Simulation summary

compound  space group  case  theory  result
titanium selenide Ti3Se  P1  S on the Se site (S_Se), 1 out of 8  MACE-MPA-0 (machine-learned potential)  substitutional energy -0.66 eV
tungsten vanadium rhenium telluride W2VReTe8  Imm2  -  r2SCAN+rVV10  harmonic mean of the directional hole effective masses 1.537 m0
Mg2Cd2HgSSe4  Pm  -  PBEsol  cell volume per atom 26.8 Å³ per atom
RbKScSbTe4  P2/m  -  PET-OMAD-S+D3(BJ) (machine-learned potential)  K0 35 GPa